Computed values

- a-InGaZnO<sub>4</sub> model prepared by cooling at 270 K/ps, In atom (bonded to 6 O; 2.29 Å from the defect) at an O vacancy (charge +2; the missing O was bonded to 1 In, 1 Ga and 2 Zn; nearest metals Zn at 1.6 Å, In at 2.3 Å, Zn at 2.3 Å, Ga at 2.7 Å and In at 3.4 Å): r2SCAN meta-GGA (remark: not checked against measurements; a learned potential made the glass; without the cell's charged background, about 0.2 eV higher per unit of positive charge; with the core hole its sign may differ) initial-state In 1s binding energy relative to the average for indium in the defect-free film 0.23 eV, change in the atom's initial-state In 1s binding energy on introducing the defect 0.02 eV